Simulation summary

* GaAs(110) clean surface, reaction NH3(g) → NH2* + H* (dissociative adsorption; NH2 goes to the Ga atom and H to the As atom) at two bonded surface atoms (bare Ga and bare As), cell cross-section 1.35 nm² parallel to the surface: ωB97M-V//r2SCAN+rVV10 (remark: r2SCAN+rVV10 missed its lab check on barriers) activation barrier relative to the adsorbed state 2.32 eV, transition state energy with respect to the isolated reactants 0.99 eV, energy barrier of the reverse step 1.20 eV
* gas-phase dissociative ionization e⁻ + AlMe2(NC4H8) → AlMe2⁺ + NC4H8 + 2 e⁻, ligand: pyrrolidino: r2SCAN-D4//ωB97X-D3(BJ) (remark: not checked against measurements) 0 K thermochemical threshold energy 9.98 eV
* Rh_6/m-HfO2(-111) with 2.3 terminal OH/nm² and 2.3 bridging OH/nm², adsorbed without reacting with the surface: HSE06+D3(BJ)//r2SCAN+rVV10 (remark: the same calculation in r2SCAN+rVV10 missed its lab check) energy of the heaped or upright form relative to the flat-lying form -1.55 eV
* (101) surface of α-cristobalite SiO2 with a single-silanol density of 4.9 nm⁻², Mo atom (in a molecule with no bond to the surface; bonded to 4 N) of intact adsorbed Mo(NtBu)2(NMe2)2, surface coverage 0.61 nm⁻²: r2SCAN ΔSCF on r2SCAN+rVV10 geometries (remark: not checked against measurements; less sure for a transition metal in a compound) core-level Mo 3d5/2 binding-energy shift (relative to Mo bonded to 4 N in gaseous Mo(NtBu)2(NMe2)2) 0.86 eV, initial-state part of the Mo 3d5/2 shift (relative to Mo bonded to 4 N in gaseous Mo(NtBu)2(NMe2)2) 1.47 eV, final-state (screening) part of the Mo 3d5/2 shift (relative to Mo bonded to 4 N in gaseous Mo(NtBu)2(NMe2)2) -0.61 eV
* decomposition of adsorbed SiCl2(CH3)2 to adsorbed SiCl2CH3 and adsorbed CH3 on the Ni(111) surface: harmonic transition-state theory on RPBE//rev-vdW-DF2 (remark: only an estimate, as no saddle converged; further bonds break past the saddle; the reactant is unbound in this method, so this means little) 200 °C forward rate constant, log10(k/s⁻¹) -3.5, 300 °C forward rate constant, log10(k/s⁻¹) -0.9, 400 °C forward rate constant, log10(k/s⁻¹) 1.0
* bare β-Ga2O3(010), S atom (bonded to H and C, and to Ga of the surface; donating an H bond to O) of intact adsorbed EtSH, coverage 0.73 per nm²: r2SCAN ΔSCF on r2SCAN+rVV10 geometries (remark: its lab check passed, but had no case like this; the surface is metastable, as it has a lower form; at best metastable, as a reacted form is lower) EB(S 2p3/2) (adsorbate-free surface E_vac = 0, calibrated to one experimental line) 169.67 eV
* tantalum nitride Ta2N (space group P-31m), vacancy-mediated K diffusion, substitutional on the Ta site, paired with V_Ta: PBEsol on r2SCAN geometries (remark: not checked against measurements) vacancy–solute binding energy, positive for attraction 1.49 eV
* A-type La2O3, La vacancy adjacent to substitutional Si on the La site, charge -2, C1 but nearly Cs symmetry, local vibrational mode: the 2nd highest of 5, mainly a stretch of O-Si: DFT-r2SCAN (remark: its lab check passed, but had no case like this) ν_harm 828 cm^-1, harmonic vibrational frequency with silicon-30 substituted for the defect's silicon-28 atom 821 cm^-1, ¹⁸O-labelled mode wavenumber in the harmonic approximation (label replacing one ¹⁶O at 1.65 Å from the Si of the defect) 801 cm^-1
* amorphous indium gallium zinc oxide with an atomic ratio of In:Ga:Zn = 1:4:1, O atom (neighbours Ga at 1.84 Å (which has 4 O), Ga at 1.85 Å (3 O), Zn at 1.97 Å (4 O); 3.04 Å from the defect) at an O vacancy with one H 4.3 Å away (charge 0; as H on metal; the missing O was bonded to 3 Ga; the metals nearest to the vacant site are Ga at 1.7 Å, Zn at 2.0 Å, In at 2.1 Å, Ga at 3.1 Å and Zn at 3.4 Å): LAK on r2SCAN geometries (remark: not checked against measurements; a learned potential made the glass; this form is never the stable one in HSE06) ¹⁷O Fermi contact term -51.6 MHz, ¹⁷O hyperfine principal value (smallest in magnitude) -36.6 MHz, principal value of A(¹⁷O) with the second-largest magnitude -36.8 MHz, largest-magnitude principal component of the oxygen-17 hyperfine interaction -81.3 MHz
* c-BN, substitutional Cu on the B site, total magnetic moment 2 μB for q = 0 and 1 μB for q = -1, metastable configuration at q = 0: DFT-r2SCAN (remark: the carrier changes its orbital on the way; such barriers missed their lab check, and real ones can be far lower) Eb (Marcus), hole capture, q = -1 1.07 eV
* gaseous MoCpF, name: (cyclopentadienyl)fluoromolybdenum: binary-encounter-Bethe (BEB) theory on G0W0 levels//ωB97X-D3(BJ) (remark: not checked against measurements) total cross section for ionization by electron impact at 50 eV 18.2 Å², total cross section for ionization by electron impact at 70 eV 19.2 Å², total cross section for ionization by electron impact at 100 eV 18.8 Å², total cross section for ionization by electron impact at 200 eV 15.1 Å², total cross section for ionization by electron impact at 500 eV 8.97 Å², total cross section for ionization by electron impact at 1000 eV 5.46 Å²
* Ge (space group Fd-3m), ordered alloy with As substituting for 1 of 16 Ge atoms, electrically neutral F-43m cell of Ge15As, tensile test along [111], fully relaxed apart from the imposed strain: DFT-r2SCAN volume change at 15% tensile strain 10.8 %, volume change at 17.5% tensile strain 12.8 %, volume change at 20% tensile strain 14.8 %, volume change at 22.5% tensile strain 17.8 %
* reaction Ir(hfac)(CO)* → Ir(hfac)* + CO* on Ir(100), hfac: hexafluoroacetylacetonate: r2SCAN+rVV10//rev-vdW-DF2 (remark: this method puts whole depositions too far uphill; a bond is so stretched that an adsorbate may be little more than its pieces) reaction energy for separately adsorbed reactants and products -0.07 eV
* 180-degree domain wall lying in (010) in ferroelectric Pca21 Hf0.250Zr0.750O2, tetragonal mode changing sign across the wall, no offset between polar layers, locally Pbca, one random occupation of a 168-site cell: r2SCAN on r2SCAN+rVV10 geometries (remark: not checked against measurements) domain wall formation energy per unit area -18 mJ/m²
* amorphous Ga-Zn oxide (Ga:Zn = 2:1), Zn atom (bonded to 4 O; 3.73 Å from the defect) at interstitial H (charge -1; as H on metal; nearest metals Ga at 1.6 Å, Zn at 1.8 Å, Zn at 3.0 Å, Ga at 3.4 Å and Ga at 3.4 Å): HSE06 on r2SCAN geometries (remark: such values missed their lab check; a learned potential made the glass; usually not the lowest form at this charge) QCC C_Q for Zn-67 15.9 MHz
* Si-Ge oxidation reaction of Si(OH)3-Ge(SiH3)3 (a molecular model of SiGe) with aqueous peroxyacetic acid, 3 additional explicit water molecules, 1 M etchant, stepwise oxidation: PBE0-D3(BJ)/SMD//B3LYP-D4 (remark: this method missed its lab check; the change with temperature is unreliable; ωB97M-V's barriers for Ge and SiGe are far above those from measured etch rates) lg(k/s⁻¹) per bond from Eyring theory at 80 °C and c(etchant) = 1 mol/L 0.7